{"formula": "amorphous In-Ga-Zn oxide (In:Ga:Zn = 3:2:1)", "case": "In atom (bonded to 6 O at 2.07 to 2.35 Å), defect-free, quenched sample 4", "xc": "r²SCAN with semicore states", "remark": "such values missed their lab check, which had only other elements; a learned potential made the glass", "¹¹⁵In quadrupole coupling C_Q (eQV_zz/h) [MHz]": 227}
{"formula": "gaseous Co(C2Me2)(CO)2(NO)", "case": "name: (2-butyne)dicarbonyl(nitrosyl)cobalt", "xc": "PBE0-D3(BJ)//ωB97X-D3(BJ)", "remark": "not checked against measurements; the double hybrid and the other functionals disagree", "E(neutral) − E(anion) with both at the neutral equilibrium geometry [eV]": 0.27, "vertical detachment energy of the anion [eV]": 1.52}
{"formula": "monoclinic ZrO2", "sg": "P21/c", "case": "Ca on Zr's site next to F on O's site, charge 0, spin 1/2, on the O site with 3 Zr at a mean 2.09 Å, about C1 symmetry, nucleus: Zr with 7 O at 2.04 to 2.35 Å, 2.06 Å from the atom with the most spin", "xc": "DD-PBE0 on HSE06 geometries", "remark": "this charge is never the stable one; the isotropic part lacks core polarization", "axial hyperfine parameter b of ⁹¹Zr (defined by A∥ = a + 2b) [MHz]": -1.05}
{"formula": "the reaction CHCN* → CH* + CN* on Al/Ru-terminated RuAl(110)", "xc": "rev-vdW-DF2", "r‡(C–C), breaking bond [Å]": 1.84, "absolute value of the transition-state imaginary frequency, frozen slab [cm-1]": 495, "Bader charge on the adsorbate in the transition state (net) [e]": -1.56, "ΔZPE‡ (forward) [eV]": -0.05}
{"formula": "monoclinic HfO₂", "case": "Ti–Zr defect pair (Ti_Hf–Zr_Hf), charge -1, spin 1/2, about C1 symmetry, nucleus: Hf with 7 O at 2.04 to 2.29 Å, 3.22 Å from the atom with the most spin", "xc": "PBEsol on HSE06 geometries", "remark": "hardly checked against measurements for such a metal; the isotropic part lacks core polarization", "¹⁷⁷Hf isotropic hyperfine parameter a_iso [MHz]": 2.45, "axial part (A∥ − A_iso)/2 of the ¹⁷⁷Hf hyperfine tensor [MHz]": 0.16}
{"formula": "C-type Y₂O₃", "case": "Ge–vacancy defect pair (Ge_Y–Vac_O), charge 0, spin 1/2, on the Y site with 6 O at a mean 2.28 Å, about C1 symmetry, nucleus: Ge with 2 O at 1.92 Å, part of the defect and with the most spin", "xc": "r²SCAN on HSE06 geometries", "remark": "this charge is never the stable one; the isotropic part lacks core polarization", "a_iso(⁷³Ge) [MHz]": -212, "⁷³Ge dipolar hyperfine constant T (A∥ = a_iso + 2T) [MHz]": -17.8}
{"formula": "NF3 adsorbed on chlorinated rutile TiO2(110), with 2.6 terminal Cl and 2.6 bridging Cl per nm²", "case": "coverage 0.87 per nm², intact", "xc": "r²SCAN+rVV10", "shortest F(adsorbate)-Ti(surface) bond length [Å]": 2.38, "largest F-N bond length change upon adsorption [Å]": 0.086}
{"formula": "extra Ti atom in porous OSG (SiCOH) with CH3:Si = 2:3", "case": "charge state 0, averaged over cells", "xc": "r²SCAN+rVV10 on r²SCAN geometries", "remark": "not checked against measurements; the glass is a bond-switching model; charge or spin leaves the guest in some cells; a lower path may be missing; a saddle is unconfirmed", "barrier to diffuse 10 Å from its lowest-energy site [eV]": 2.83}
{"formula": "bare Ru(0001)", "case": "band of the C-H stretch of CH3 bonded to N (the highest in wavenumber of 7 such; 2 modes per cell) at the reacting site after the step Ta(NMe2)5 → Ta(NMe2)4* + NMe2*, 1.0 nm² cell", "xc": "r²SCAN+rVV10", "remark": "not checked against measurements; the product may have lower forms", "infrared intensity per cell for polarization perpendicular to the surface [km/mol]": 0.1}
{"formula": "decomposition of surface-bound SiClF₂ to surface-bound SiF₂ and Cl on Si-terminated ZrSi₂(021) (c < a < b)", "xc": "optB88-vdW//rev-vdW-DF2", "remark": "not checked against measurements", "energy change of the surface reaction, each species adsorbed on its own [eV]": -0.48}
{"formula": "reaction Si3H8* + Cl* → SiH3SiH2SiH2* + HCl* on Si-terminated MnP-type RhSi(011) (axes b < a < c) precovered with 7.6 Cl per nm²", "case": "surface cell area 1.58 nm²", "xc": "RPBE//rev-vdW-DF2", "remark": "an adsorbed state may be short-lived; the layer rearranges into a higher form than its reference, and a lower one may exist", "barrier height from the separately adsorbed reactants [eV]": 2.39}
{"formula": "amorphous indium zinc oxide with an atomic In:Zn ratio of 2:1", "case": "O atom (bonded to 3 In and 2 Zn; to 3 In and 1 Zn without the defect; 2.77 Å from the defect) at an O vacancy holding two H (charge +2; as one H on metal and a hydroxyl; the missing O was bonded to 2 In and 2 Zn; nearest metals Zn at 2.2 Å, In at 2.2 Å, Zn at 2.3 Å, In at 2.6 Å and In at 2.9 Å)", "xc": "r2SCAN meta-GGA", "remark": "such values missed their lab check; a learned potential made the glass; includes a lasting rearrangement of the glass", "electric quadrupole coupling constant C_Q of the O-17 nucleus [MHz]": -1.27, "electric field gradient asymmetry parameter": 0.83}
{"formula": "SiH₂Cl₂* → SiHCl₂* + H* on Br-precovered, Si-terminated tetragonal WSi₂(112) (6.4 Br/nm²)", "case": "surface cell area 1.24 nm²", "xc": "rev-vdW-DF2", "remark": "the layer has a lower arrangement that the search missed; the barrier may be too high, as the path starts above the reactants' lowest state; the surface itself rearranges; the layer rearranges into a higher form than its reference, and a lower one may exist", "TS Si···H distance (bond cleavage) [Å]": 1.73, "absolute value of the transition-state imaginary frequency, frozen slab [cm-1]": 423, "Bader charge on the adsorbate in the transition state (net) [e]": -0.24, "ΔZPE‡ (forward) [eV]": -0.09}
{"formula": "organosilicate glass (SiCOH) with CH3/Si = 1/3 (Si₃₀C₁₀O₅₅H₃₀ model)", "case": "reaction Si-O + HBr → Si-Br + H-O of one molecule with one Si-O bond, mean from a sample of 3 typical bonds", "xc": "rev-vdW-DF2 on r²SCAN+rVV10 geometries", "remark": "the same calculation in r2SCAN+rVV10 missed its lab check on reaction energies; the glass is a bond-switching model; at some sites the attacked bond doesn't fully break", "ΔE_r with respect to the isolated gas molecule and the empty glass host (exothermic if < 0) [eV]": 1.20}
{"formula": "α-cristobalite SiO₂(101) surface with 2.4 OSi(CH3)3 and 2.4 OH groups per nm²", "case": "N atom (in a molecule with no bond to the surface; bonded to 2 C and Si; one of 3 alike) of intact adsorbed SiH(NMe2)3, adsorbate coverage of 0.61 per nm²", "xc": "r²SCAN on r²SCAN+rVV10 geometries", "remark": "one of several forms of this termination", "ground-state Bader charge of N [e]": -1.57, "final-state partial charge on N from Bader analysis, including the charge of the core hole [e]": -1.34, "extra electrons in the adsorbate's Bader volumes with the core hole relative to the ground state (overestimate of charge transfer)": 0.08, "range (max − min) of N 1s shifts over like atoms in the initial-state approximation [eV]": 0.29}
{"formula": "AlH₃_ads → AlH₂_ads + H_ads on aluminum-terminated NiAl(100)", "xc": "r²SCAN+rVV10//rev-vdW-DF2", "remark": "this method puts whole depositions too far uphill", "energy change of the surface reaction, each species adsorbed on its own [eV]": 0.04}
{"formula": "TiSi2", "sg": "Fddd", "case": "randomly placed Zr atoms on Ti sites, 6.2 per 100 lattice sites, or 19% of the Ti sites", "xc": "r²SCAN on PBEsol geometries", "rough proportion of the projected density of states (PDOS) at the Fermi energy due to titanium [%]": 71, "rough proportion of the projected density of states (PDOS) at the Fermi energy due to silicon [%]": 19, "rough proportion of the projected density of states (PDOS) at the Fermi energy due to zirconium [%]": 10}
{"formula": "unsupported (110) nanosheet comprising 6 cationic layers of t-Hf₀.₅Zr₀.₅O₂ (P42/nmc)", "case": "indexed using lattice parameters 3.6, 3.6 and 5.2 Å, Hf planes alternating with Zr planes, 1 exchange(s) of type O → 2 Cl per 26 Å² on each of the two surfaces", "xc": "r²SCAN+rVV10", "remark": "not checked against measurements; the film left that phase as it relaxed, and what it became depends on the search", "average bond length of 3-fold coordinated O at the surface with the higher vacuum level [Å]": 2.10, "average Bader charge of 3-fold cation-coordinated oxygen at the higher-vacuum-level surface [e]": -1.31, "average bond length of 4-fold coordinated O at the surface with the higher vacuum level [Å]": 2.24, "average Bader charge of 4-fold cation-coordinated oxygen at the higher-vacuum-level surface [e]": -1.38}
{"formula": "W(110)/a-Al₂O₃/W(110) stack with 6.2 extra O atoms per nm²", "case": "O atom (bonded to 3 Al at 1.75 to 1.80 Å; 2.4 Å from the defect's centre; 3.4 Å into the amorphous Al2O3 from the electrode's outer plane) at F on O's site (1.8 Å into the amorphous Al2O3 from the electrode's outer plane) in a stack", "xc": "r²SCAN ΔSCF", "remark": "atoms' shifts narrowly missed their lab check; one small model of the interface; the stack has a lower, rebuilt form; includes a wider rearrangement of the stack; atoms move off their sites", "O 1s chemical shift relative to the same atom in the absence of the defect [eV]": -0.49}
{"formula": "Al₃GaP₄", "sg": "P4̄3m", "case": "substitutional Pb on the Al site, chemically ordered alloy", "xc": "r²SCAN with HSE06 band edges", "remark": "a further charge may be stable; this method missed its lab check", "max. stable charge state q [e]": 1, "lowest stable charge state [e]": 0.00}
{"formula": "amorphous ZnSnO₃ network", "case": "reaction Sn-O + H2O → Sn-OH + H-O of one molecule with one Sn-O bond, one 2.29 Å bond taken as a low-product site, its attacked Sn bound to 6 O and its leaving O bound to 2 Zn and 2 Sn at 97°, 102° and 133° to the bond", "xc": "transition-state theory on r²SCAN+rVV10", "remark": "not checked against measurements; a learned potential made the glass; other bonds change too; may be several orders of magnitude too high; the search is unsure in glasses with a metal; the attacked bond doesn't fully break; no tunnelling or back reaction", "log10 of the reaction rate constant k in s⁻¹ at 25 °C, starting from the molecular precursor state beside the bond": -11.7, "log10 of the rate in s⁻¹, normalized per bond, at the equilibrium gas loading for 1 bar and 25 °C": -12.0}
{"formula": "amorphous gallium zinc oxide with an atomic Ga:Zn ratio of 1:1", "case": "O atom (bonded to 1 Ga and 3 Zn at 1.94 to 2.05 Å), defect-free, melt-quenched sample 6", "xc": "r²SCAN with semicore states", "remark": "such values missed their lab check; a learned potential made the glass", "electric quadrupole coupling constant C_Q of the O-17 nucleus [MHz]": 1.57}
{"formula": "Sn-substituted GaAs (F-43m, 3.12% Sn occupancy on the As site, 6.9×10²⁰ cm⁻³)", "case": "neutral dopants arranged periodically, fixed undoped r2SCAN cell, without spin-orbit interaction", "xc": "HSE06 on r²SCAN geometries", "remark": "not checked against measurements", "⟨E⟩ of the Sn p level in the valence band w.r.t. the valence band top [eV]": -0.89, "bottom of the Sn p level in the valence band (above the valence band edge) [eV]": -0.89, "maximum energy of the Sn p level in the valence band, relative to the valence band maximum [eV]": -0.89, "fractional occupation of the Sn p level in the VB [%]": 100, "share on Sn of the Sn p level in the valence band [%]": 25}
{"formula": "W", "sg": "Im3̄m", "case": "adsorbed H* on the (110) facet, on unreconstructed stepped (5 4 1̄) with 11.6 Å terraces and step edges parallel to [11̄1], one H every 8.2 Å along the step direction", "xc": "DFT (PBEsol)", "remark": "the same calculation in r2SCAN+rVV10 missed its lab check", "terrace-to-step segregation energy (lowest-energy site on each, positive for enrichment at steps) [eV]": 0.18, "step energy change Δβ per unit length (H moved from terrace to step) [meV/Å]": -22, "log10 enrichment factor of the preferred step site over the preferred terrace site from dilute-limit Boltzmann statistics at 25 °C": 3.0, "log10 enrichment factor of the preferred step site over the preferred terrace site from dilute-limit Boltzmann statistics at 200 °C": 1.9, "log10 enrichment factor of the preferred step site over the preferred terrace site from dilute-limit Boltzmann statistics at 400 °C": 1.3}
{"formula": "hydroxylated α-Al₂O₃(0001) surface with 15.3 bridging OH groups per nm²", "case": "C atom (in C10H24N3W; bonded to 3 H and N; one of 2 alike) of the adsorbed product of the step O-H* + W(NtBu)2(NMe2)2 → O-W(NtBu)2(NMe2)* + HNMe2, adsorbate coverage of 0.73 per nm²", "xc": "HSE06 ΔSCF on r²SCAN+rVV10 geometries", "remark": "its lab check passed, but had no case like this; the product may have lower forms", "C 1s binding energy (referenced to the vacuum level of the adsorbate-free surface, calibrated to one measured line) [eV]": 289.47}
{"formula": "pristine Al(100) after an uptake of 12.6 F atoms nm⁻²", "case": "recoil ejection of Al from the surface, kick along the outward normal to the Al atom, which has 6 Al-F and 2 Al-Al bonds to the surface and lies 1.16 Å below the highest atom, 1.27 nm² cell at 0 K", "xc": "r²SCAN molecular dynamics", "remark": "this method missed its lab check on differences between elements' cohesive energies; it probably has to squeeze past another atom; from the kinematics of one elastic head-on hit from behind, so not a sputtering threshold", "kinematic minimum of the He ion energy for producing the threshold recoil [eV]": 28.4, "kinematic minimum of the Ne ion energy for producing the threshold recoil [eV]": 13.0, "kinematic minimum of the Ar ion energy for producing the threshold recoil [eV]": 13.3, "kinematic minimum of the Kr ion energy for producing the threshold recoil [eV]": 17.3, "kinematic minimum of the Xe ion energy for producing the threshold recoil [eV]": 22.6, "electron energy E_e required to produce the threshold recoil in a head-on elastic collision [keV]": 138}
{"formula": "Rh_Si in the outermost plane of the mixed Ru/Si-terminated CsCl-type RuSi(110) surface", "xc": "r²SCAN+rVV10 on rescaled rev-vdW-DF2 geometries", "remark": "the same calculation in rev-vdW-DF2 missed its lab check on pure metals", "reaction energy ΔE for host + Rh(s) → Rh-substituted host + Si(s) [eV]": 1.99, "ΔE_seg (this site minus the equivalent site at 4.2 Å depth) [eV]": -0.33}
{"formula": "NH2 on Te's site in free-standing monolayer 2H-MoTe2", "xc": "rev-vdW-DF2", "remark": "not checked against measurements", "formation energy when neutral (from N2 gas, H2 gas and solid Te) [eV]": 0.49}
{"formula": "4H-SiC", "case": "B–Cl defect pair (B_Si–Cl_C), 4H polytype, charge -1, spin 1/2, on the hexagonal site of C and the quasi-cubic site of Si, about C1 symmetry, nucleus: B with 3 C at 1.65 Å, part of the defect, 3.91 Å from the atom with the most spin", "xc": "PBEsol on HSE06 geometries", "isotropic ¹¹B hyperfine coupling constant [MHz]": 1.69, "¹¹B anisotropic hyperfine constant b (A∥ = a + 2b) [MHz]": 0.40, "¹¹B nuclear quadrupole coupling eQV_zz/h [MHz]": 3.54, "integrated spin magnetization in the atom's Voronoi volume [electrons]": 0.004}
{"formula": "TaN", "sg": "P6̄2m", "case": "diffusion of interstitial C, in its stable configuration C displaces N and occupies its site, along [001], where diffusion is fastest, CH₄ and H₂ partial pressures of 1 bar each, dilute limit assumed, compound formation neglected", "xc": "r²SCAN + harmonic transition-state theory", "remark": "not checked against measurements; the lowest interstitial has a host atom off its site, which may take a high barrier to reach; in the undisturbed crystal it would dissolve less, bind to vacancies much more strongly and perhaps move faster; one saddle of the network is mostly a move of host atoms, with an assumed prefactor; a lower path may have been missed; reaching this path from the most stable site may cost more", "common logarithm of the permeability coefficient in atoms per metre per second at 100 °C": -77.5, "common logarithm of the permeability coefficient in atoms per metre per second at 400 °C": -30.8, "common logarithm of the permeability coefficient in atoms per metre per second at 800 °C": -8.8}
{"formula": "atomic H adsorbed on Si-terminated tetragonal MoSi2(112) precovered with 5.6 I per nm²", "case": "1.24 nm² cell", "xc": "r²SCAN+rVV10//rev-vdW-DF2", "remark": "the same calculation in rev-vdW-DF2 missed its lab check on clean surfaces; the surface itself rearranges; the search may have missed a lower arrangement of the layer", "ΔE_form, H₂(g) reference [eV]": -0.30, "shift in adsorption energy vs. the clean surface (positive if weaker) [eV]": 0.33}
{"formula": "bare Mo(110) surface", "case": "band of the skeletal bend at CH bonded to two C and Ru (the lower in wavenumber of 2 such; 2 modes per cell) at the reacting site after the step RuCp2 → Ru(C5H5)* + C5H5*, cell area 1.1 nm²", "xc": "r²SCAN+rVV10", "remark": "such values missed their lab check in r2SCAN+rVV10; the product may have lower forms", "intensity-weighted centroid of the harmonic frequencies [cm-1]": 586, "harmonic wavenumber with deuterium substituted for hydrogen [cm-1]": 518}